Computed values

formula & symmetry & case & method & remark & result \\
\hline
fluorite-type SrF2 & - & Vac_{F}⁰ center, F-rich growth conditions & r2SCAN & - & energy of formation 6.93 eV \\
GeSb4S7 & P21/m & Vac_{S} center, site 2e, (x, y, z) = (0.54, 0.25, 0.32), μ limit with the lowest defect E_form & r²SCAN+rVV10 with HSE06 band edges & further charges may be stable & formation energy with the Fermi level at midgap 1.03 eV \\
BaP8 & P-1 & Ge_{P} center, atomic position 2i: 0.1, 0.73, 0.96 & r²SCAN with HSE06 band edges & - & emission linewidth at room temperature for electron capture by the 0 charge state 0.24 eV \\
BaWO4 & P21/c & Cl on O's site, site 4e at 0.14 0.75 0.71 & r²SCAN with HSE06 band edges & further charges may be stable & unpaired electron count at charge +1 0.00; unpaired electron count at charge 0 1 \\
Mg4CdS5 & I-4m2 & S vacancy, site 4f at 0 0.5 0.05 & DD-RSH-CAM & - & ε(0/+2) − Ev 2.49 eV; Ec − ε(0/+2) 2.24 eV; acceptor ionization energy (-1/0) 4.54 eV; Ec − ε(-1/0) 0.19 eV \\
TiMnSi2 & Pbam & (100)-oriented surface, top layer Ti3Si2, then 2 Si & r2SCAN & - & site-projected magnetic moment of the outermost Mn atoms 3.09 μB \\
LaIrSi & P213 & (100)-oriented surface, top layer Ir, then La & r2SCAN & - & workfunction 3.38 eV \\
ZnGa2S4 & P-42m & interstitial S, in the growth that favours it most & r²SCAN with HSE06 band edges & - & ΔEf(q = +2) with the Fermi energy at the VBM 0.55 eV; ΔEf(q = +1) with the Fermi energy at the VBM 1.27 eV; ΔEf(q = 0) with the Fermi energy at the VBM 2.03 eV; ΔEf(q = -1) with the Fermi energy at the VBM 5.88 eV; ΔEf(q = -2) with the Fermi energy at the VBM 8.79 eV \\